DFT results

Formula; Case; Functional; Remark; Result
the reaction CH2NC(CH3)NCH2* → CH2NC(CH3)NCH* + H* on Ni-terminated δ-Ni2Si(100) (axes b < a < c); -; r²SCAN+rVV10//rev-vdW-DF2; not checked against measurements; ΔE of reaction with adsorbates at infinite separation 0.49 eV
reaction Rh(PF3)* → Rh* + PF3* on Rh(111) precovered with 3.0 PF3 per nm²; supercell area of 1.01 nm²; r²SCAN+rVV10//rev-vdW-DF2; "this method puts whole depositions too far uphill; the slab's lower magnetic state isn't used"; ΔE of reaction with adsorbates at infinite separation -0.16 eV
otherwise clean Si(001)-2x1 strained in plane by −3.0%; reaction Cl* + H* → HCl(g) (recombinative desorption) at neighbouring atoms of two dimers in one row (Si-Cl and Si-H), 2.22 nm² supercell; RPBE//r²SCAN+rVV10; "not checked against measurements; a state with two lone dangling bonds may have a lower, spin-polarized form"; reaction energy including product desorption 1.83 eV
reaction SiHI2* → SiHI* + I* on Ru/Si-terminated CsCl-type RuSi(110); -; rev-vdW-DF2; not checked against measurements; ΔE of reaction with adsorbates at infinite separation 0.07 eV
the reaction MoO2(C2H5)Cl* → MoO2Cl* + C2H5* on Mo(110); -; RPBE//rev-vdW-DF2; this method puts whole depositions too far uphill; ΔE of reaction with adsorbates at infinite separation -0.38 eV
the reaction CH3CH(C)NCHC* → CH3C(C)NCHC* + H* on Ni(111); -; optB88-vdW//rev-vdW-DF2; not checked against measurements; ΔE of reaction with adsorbates at infinite separation -0.44 eV
loss of one H atom from adsorbed CHCCH to the Co/Si-terminated CoSi2(110) surface, leaving CHCC* and H*; -; optB88-vdW//rev-vdW-DF2; not checked against measurements; ΔE of reaction with adsorbates at infinite separation 0.15 eV
the reaction CCC* → C2* + C* on Ru(10-11); -; optB88-vdW//rev-vdW-DF2; not checked against measurements; ΔE of reaction with adsorbates at infinite separation -0.59 eV
clean Cu(111); "reaction Hf(NMe2)4 → C8H23HfN4* + H* (by C-H scission; Hf(NMe2)4 = tetrakis(dimethylamido)hafnium) at a full inhibitor layer of thiophene (bound by thiophene → C4H3S* + ½ H2; 4.7 per nm²), less one molecule per cell,, surface cell area 1.48 nm²"; optB88-vdW//r²SCAN+rVV10; "not checked against measurements; a product has no bond to the surface, and might desorb"; reaction energy before product desorption, relative to the separated reactants -0.16 eV
Si2H6* + F* → SiH3SiH2* + HF* on the Si-terminated PtSi(011) surface (b < a < c); -; r²SCAN+rVV10//rev-vdW-DF2; not checked against measurements; ΔE of reaction with adsorbates at infinite separation 0.88 eV
reaction SiH3N(C(CH3)(NCH3))(CH3)* → Me-amd* + SiH3* on Sc/Si-terminated ScSi(010) (axes c < a < b); Me-amd: N,N'-dimethylacetamidinate; RPBE//rev-vdW-DF2; "not checked against measurements; the program warned about an electronic state"; ΔE of reaction with adsorbates at infinite separation -1.29 eV
bare amorphous HfO2; "etch step *OH + *OH → *O + H2O(g) (H2O forming from OH and a neighbouring OH; once the site has reacted with 2 HCl), 1.19 nm² cell"; r²SCAN+rVV10; "not checked against measurements; one patch of a glass that a learned potential made; other bonds change too; the initial surface may have a lower form"; ΔE to separated products, best site found 1.32 eV
Ir(CH2CHCH2)(CH2CHCH)* → Ir(CH2CHCH2)* + CH2CHCH* on Si-terminated IrSi(011) (lattice parameters b < a < c); -; optB88-vdW//rev-vdW-DF2; this method puts whole depositions too far uphill; ΔE of reaction with adsorbates at infinite separation -0.46 eV
Mo(NH3)F6* dissociation to Mo(NH2)F6* and H* on the Mo/N termination of β-Mo2N(001); -; r²SCAN+rVV10//rev-vdW-DF2; "this method puts whole depositions too far uphill; may include the slab's own magnetism"; ΔE of reaction with adsorbates at infinite separation 0.47 eV
AlN(0001) surface terminated by NH2 on three quarters of the top Al and by NH3 on the remaining quarter; reaction N-H* + HfCp(NMe2)3 → N-Hf(NMe2)3* + CpH (HfCp(NMe2)3 = (cyclopentadienyl)tris(dimethylamido)hafnium), surface cell area 1.00 nm²; rev-vdW-DF2//r²SCAN+rVV10; "not checked against measurements; the polar slab has an unscreened field"; ΔE, separated reactants → separated products, annealed surface 0.57 eV
surface reaction NH3(ads) + O(ads) → NH2(ads) + OH(ads) on N-terminated ε-TaN(10-11); -; rev-vdW-DF2; not checked against measurements; ΔE of reaction with adsorbates at infinite separation -0.12 eV